Calculated properties

PBEsol run on Zn diffusion along the bcc Mo Σ5[001](310) STGB (remark: the same calculation in r2SCAN missed its lab check) finished: Q along [001] (formation + migration) = 2.27 eV, Q along [13̄0] (formation + migration) = 2.27 eV, minimum activation energy over directions, referenced to bulk diffusion = -1.90 eV, minimum Qgb plus segregation energy, relative to lattice diffusion = -2.21 eV
RPBE run on interphase-boundary diffusion of Ag along coincidence-matched Cu(111)/N-terminated WC-prototype TaN(0001), lattices matched 4:3 by surface cells, in-plane rotation 30°, TaN lattice strained to fit by -0.6% and -0.6% (remark: the same calculation in r2SCAN missed its lab check; an idealized interface) finished: Q along [1̄01] (formation + migration) = 0.81 eV, Q along [12̄1] (formation + migration) = 0.81 eV, minimum activation energy over directions, referenced to bulk diffusion = -0.75 eV, minimum Qgb plus segregation energy, relative to lattice diffusion = -0.83 eV
RPBE run on Ga interface diffusion at the Rh(111) ∥ α-quartz SiO₂(0001) CSL interface (O-terminated), lattices matched 13:4 by surface cells, in-plane rotation 13.9°, SiO₂ lattice strained to fit by -1.5% and -1.5% (remark: the same calculation in r2SCAN missed its lab check; an idealized interface) finished: Q along [1̄01] (formation + migration) = 1.88 eV, Q along [12̄1] (formation + migration) = 1.88 eV, minimum activation energy over directions, referenced to bulk diffusion = -1.26 eV, minimum Qgb plus segregation energy, relative to lattice diffusion = -2.26 eV
r2SCAN run on Au diffusion in Rh (bulk) (remark: this method missed its lab check) finished: activation energy for diffusion (including any defect formation energy) = 3.44 eV
r2SCAN run on P interface diffusion at the Cu(111) ∥ β-Si₃N₄(0001) CSL interface, lattices matched 9:1 by surface cells, in-plane rotation 0°, Si₃N₄ lattice strained to fit by -0.3% and -0.3% (remark: this method missed its lab check; an idealized interface) finished: Q along [1̄01] (formation + migration) = 1.60 eV, Q along [12̄1] (formation + migration) = 1.60 eV
RPBE run on Cu hopping along the Ir/TiN coincidence interface (Ir(111) ∥ TiN(111), N-terminated), lattices matched 16:13 by surface cells, in-plane rotation 13.9°, TiN lattice strained to fit by 0.8% and 0.8% (remark: the same calculation in r2SCAN missed its lab check; an idealized interface) finished: Q along [1̄01] (formation + migration) = 1.58 eV, Q along [12̄1] (formation + migration) = 1.58 eV, minimum activation energy over directions, referenced to bulk diffusion = -2.23 eV, minimum Qgb plus segregation energy, relative to lattice diffusion = -2.98 eV
PBEsol run on volume diffusion of Zn in fcc Ir (remark: the same calculation in r2SCAN missed its lab check) finished: activation energy for diffusion (including any defect formation energy) = 4.43 eV
RPBE run on volume diffusion of Pd in fcc Cu (remark: the same calculation in r2SCAN missed its lab check) finished: activation energy for diffusion (including any defect formation energy) = 1.82 eV
PBEsol run on boundary diffusion of Ti in hcp Ru along the (112̄3)[11̄00] symmetric tilt boundary (remark: the same calculation in r2SCAN missed its lab check; may depend on the cell's width) finished: Q along [112̄2̄] (formation + migration) = 2.82 eV, minimum activation energy over directions, referenced to bulk diffusion = -2.57 eV, minimum Qgb plus segregation energy, relative to lattice diffusion = -3.44 eV
PBEsol run on N diffusion in bulk hcp Ti (remark: the same calculation in r2SCAN missed its lab check) finished: activation energy for diffusion (including any defect formation energy) = 2.39 eV
r2SCAN run on Zn hopping along the Rh/TiN coincidence interface (Rh(111) ∥ TiN(111), Ti-terminated), lattices matched 16:13 by surface cells, in-plane rotation 13.9°, TiN lattice strained to fit by -0.4% and -0.4% (remark: this method missed its lab check; an idealized interface; metastable, as the host can rebuild around the defect) finished: Q along [1̄01] (formation + migration) = 3.18 eV, Q along [12̄1] (formation + migration) = 3.18 eV, minimum activation energy over directions, referenced to bulk diffusion = -0.30 eV, minimum Qgb plus segregation energy, relative to lattice diffusion = -0.44 eV
PBEsol run on molybdenum diffusion along the Σ9 (114)[11̄0] symmetric tilt grain boundary in bcc W (remark: the same calculation in r2SCAN missed its lab check) finished: Q along [11̄0] (formation + migration) = 2.67 eV, Q along [221̄] (formation + migration) = 3.29 eV, minimum activation energy over directions, referenced to bulk diffusion = -2.43 eV, minimum Qgb plus segregation energy, relative to lattice diffusion = -2.58 eV
PBEsol run on Zr interface diffusion at the Ir(111) ∥ α-quartz SiO₂(0001) CSL interface (O-terminated), lattices matched 13:4 by surface cells, in-plane rotation 13.9°, SiO₂ lattice strained to fit by -0.4% and -0.4% (remark: the same calculation in r2SCAN missed its lab check; an idealized interface; metastable, as the host can rebuild around the defect; the defect probably lies lower away from the interface; may depend on the cell's width) finished: Q along [1̄01] (formation + migration) = 2.27 eV, Q along [12̄1] (formation + migration) = 2.27 eV, minimum activation energy over directions, referenced to bulk diffusion = -2.19 eV, minimum Qgb plus segregation energy, relative to lattice diffusion = -5.73 eV
RPBE run on Ir diffusion along the coincidence interface between Rh (111) and the Al-terminated (0001) face of α-Al₂O₃, lattices matched 3:1 by surface cells, in-plane rotation 30°, Al₂O₃ lattice strained to fit by -2.2% and -2.2% (remark: the same calculation in r2SCAN missed its lab check; an idealized interface; the cell's two interfaces act on each other across the thin layer) finished: Q along [1̄01] (formation + migration) = 2.67 eV, Q along [12̄1] (formation + migration) = 2.67 eV, minimum activation energy over directions, referenced to bulk diffusion = -1.12 eV, minimum Qgb plus segregation energy, relative to lattice diffusion = -1.16 eV
RPBE run on Ti diffusion along the coincidence interface of Rh(111) with Ta-terminated WC-type TaN(0001), matched at 16:13 surface cells, rotated by 13.9°, TaN strained by 1.5% and 1.5% (remark: the same calculation in r2SCAN missed its lab check; an idealized interface) finished: Q along [1̄01] (formation + migration) = 2.84 eV, Q along [12̄1] (formation + migration) = 2.84 eV, minimum activation energy over directions, referenced to bulk diffusion = -0.62 eV, minimum Qgb plus segregation energy, relative to lattice diffusion = -0.48 eV
rev-vdW-DF2 run on Ti diffusion along the coincidence interface of Ru(0001) with two sheets of graphene, matched at 13:16 surface cells, rotated by 13.9°, graphene strained by -1% and -1% (remark: the same calculation in r2SCAN missed its lab check; an idealized interface) finished: Q along [21̄1̄0] (formation + migration) = 3.11 eV, Q along [011̄0] (formation + migration) = 3.11 eV, minimum activation energy over directions, referenced to bulk diffusion = -1.93 eV, minimum Qgb plus segregation energy, relative to lattice diffusion = -2.87 eV
PBEsol run on Cl diffusion along the coincidence interface of Ru(0001) with Si-terminated 3C-SiC(111), matched at 4:3 surface cells, rotated by 30°, SiC strained by 1.4% and 1.4% (remark: the same calculation in r2SCAN missed its lab check; an idealized interface) finished: Q along [21̄1̄0] (formation + migration) = 3.22 eV, Q along [011̄0] (formation + migration) = 3.22 eV, minimum activation energy over directions, referenced to bulk diffusion = -0.86 eV, minimum Qgb plus segregation energy, relative to lattice diffusion = -2.55 eV
r2SCAN run on B hopping along the Cu/TiN coincidence interface (Cu(111) ∥ TiN(111), N-terminated), lattices matched 4:3 by surface cells, in-plane rotation 30°, TiN lattice strained to fit by -2.4% and -2.4% (remark: this method missed its lab check; an idealized interface) finished: Q along [1̄01] (formation + migration) = 1.00 eV, Q along [12̄1] (formation + migration) = 1.00 eV, minimum activation energy over directions, referenced to bulk diffusion = 0.04 eV, minimum Qgb plus segregation energy, relative to lattice diffusion = -1.14 eV
PBEsol run on S diffusion along the coherent interface of Ir(111) with Ru(0001), surface cell ratio 1:1, misorientation 0°, Ru strain ε1 = 0.5%, ε2 = 0.5% (remark: the same calculation in r2SCAN missed its lab check; an idealized interface) finished: Q along [1̄01] (formation + migration) = 3.07 eV, Q along [12̄1] (formation + migration) = 3.07 eV, minimum activation energy over directions, referenced to bulk diffusion = 0.05 eV, minimum Qgb plus segregation energy, relative to lattice diffusion = -0.19 eV
RPBE run on N diffusion along the coincidence interface of Ru(0001) with TiN(001), lattices matched 16:11 by surface cells, in-plane rotation 4.3°, TiN lattice strained to fit by 3.1% and -0.2% (remark: the same calculation in r2SCAN missed its lab check; an idealized interface) finished: Q along [21̄1̄0] (formation + migration) = 1.29 eV, Q along [011̄0] (formation + migration) = 1.29 eV, minimum activation energy over directions, referenced to bulk diffusion = 0.42 eV, minimum Qgb plus segregation energy, relative to lattice diffusion = -0.81 eV
PBEsol run on O diffusion along the coincidence interface of Ru(0001) with O-terminated α-quartz SiO2(0001), lattices matched 13:4 by surface cells, in-plane rotation 13.9°, SiO₂ lattice strained to fit by -0.9% and -0.9% (remark: the same calculation in r2SCAN missed its lab check; an idealized interface; some host atoms leave their sites in the lowest form; may depend on the cell's width) finished: Q along [21̄1̄0] (formation + migration) = 2.20 eV, Q along [011̄0] (formation + migration) = 2.20 eV, minimum activation energy over directions, referenced to bulk diffusion = 1.17 eV, minimum Qgb plus segregation energy, relative to lattice diffusion = -2.45 eV
RPBE run on Mo diffusion along the coincidence interface of Ru(0001) with β-Si3N4(0001), lattices matched 25:3 by surface cells, in-plane rotation 30°, Si₃N₄ lattice strained to fit by 2.6% and 2.6% (remark: the same calculation in r2SCAN missed its lab check; an idealized interface) finished: Q along [21̄1̄0] (formation + migration) = 3.49 eV, Q along [011̄0] (formation + migration) = 3.49 eV, minimum activation energy over directions, referenced to bulk diffusion = -1.41 eV, minimum Qgb plus segregation energy, relative to lattice diffusion = -1.88 eV
r2SCAN run on Cl diffusion along the coincidence interface of Cu(111) with bcc Ta(110), surface cell ratio 14:10, misorientation 10.2°, Ta strain ε1 = 3.1%, ε2 = -2.7% (remark: this method missed its lab check; an idealized interface) finished: Q along [1̄01] (formation + migration) = 2.20 eV, Q along [12̄1] (formation + migration) = 2.20 eV, minimum activation energy over directions, referenced to bulk diffusion = 0.76 eV, minimum Qgb plus segregation energy, relative to lattice diffusion = -0.67 eV
PBEsol run on Ru diffusion along the coincidence interface of Cu(111) with Ru(0001), surface cell ratio 13:12, misorientation 16.1°, Ru strain ε1 = -2.7%, ε2 = -2.7% (remark: the same calculation in r2SCAN missed its lab check; an idealized interface) finished: Q along [1̄01] (formation + migration) = 1.86 eV, Q along [12̄1] (formation + migration) = 1.86 eV, minimum activation energy over directions, referenced to bulk diffusion = -0.70 eV, minimum Qgb plus segregation energy, relative to lattice diffusion = -1.13 eV
PBEsol run on O diffusion along the coincidence interface between Cu (111) and the Al-terminated (0001) face of α-Al₂O₃, lattices matched 13:4 by surface cells, in-plane rotation 13.9°, Al₂O₃ lattice strained to fit by -4.2% and -4.2% (remark: the same calculation in r2SCAN missed its lab check; an idealized interface; the cell's two interfaces act on each other across the thin layer) finished: Q along [1̄01] (formation + migration) = 1.73 eV, Q along [12̄1] (formation + migration) = 1.73 eV, minimum activation energy over directions, referenced to bulk diffusion = 1.16 eV, minimum Qgb plus segregation energy, relative to lattice diffusion = -1.42 eV